First-principles data

- Bi2MgS4(0001) surface [No. 166]: r2SCAN+rVV10 surface energy 0.1 J/m²
- Ti2CuN [Cmcm], (001) surface: r2SCAN work function 3.9 eV
- Sc2AsTe [No. 166]: r2SCAN+rVV10 density 5.36 g/cm³, energy above competing phases 38 meV/atom, cohesive energy 5.03 eV/atom, states at Fermi level 0.46 per eV per atom
- Hf3SiC(130) surface [No. 63]: r2SCAN (remark: on (130), next to Hf) energy of H2O's fragments side by side in r2SCAN -3.09 eV
- Nb3Ge2(211) surface [No. 127], slab: large: r2SCAN adsorption energy of H by r2SCAN -1.128 eV
- RaV4O10 [No. 2]: r2SCAN+U volume 14 Å³ per atom
- Ti3CSe [Cmcm]: r2SCAN shear modulus 91 GPa, Young's modulus 227 GPa
- orthorhombic perovskite samarium scandate(100) surface: r2SCAN surface energy 1.4 J/m²
- Sr4SiAs4 [P-43n]: r2SCAN+rVV10 volume 29 Å³ per atom
- SnSiO3 [P2/c]: DD-r2SCANH with spin-orbit coupling calculated band gap 4.4 eV
- Hf2CuGe2 [C2/m], (31-1) surface: r2SCAN surface energy 1.6 J/m²
- AgMg3Se4 [No. 221]: r2SCAN+rVV10 calculated band gap 0.0 eV
- Y5Nb2O12 [No. 12]: r2SCAN density 5.35 g/cm³, energy above competing phases 17 meV/atom, cohesive energy 7.14 eV/atom
- Ca7Zn24PtO32(001) surface [No. 1]: r2SCAN surface energy 0.9 J/m²
- Nb2NiTe4 [No. 164]: r2SCAN+rVV10 calculated band gap 0.0 eV
- Sr16MnCr7Sb8O48 [I4/m]: r2SCAN+U calculated band gap 1.2 eV